Compound  Space group  Method  States at the Fermi level per eV per atom of its element (Ca 3d)  States at the Fermi level per eV per atom of its element (Zn 3d)  States at the Fermi level per eV per atom of its element (In 5s)  States at the Fermi level per eV per atom of its element (In 5p)
Ca2ZnIn  P4/mmm  DFT (r2SCAN)  0.46  0.006  0.044  0.64